In the lab, SiO2 (α-quartz, P3121) at ambient pressure shows an electronic permittivity of 2.4. Calculations on β-cristobalite silica (I4̄2d) (pressurized to 5 GPa) with DFT (PBE) yield a lowest optical-branch frequency at the BZ center (negative for an imaginary mode) of 189.3 cm⁻¹ and a relative permittivity εr (electronic contribution, averaged over directions) of 2.407.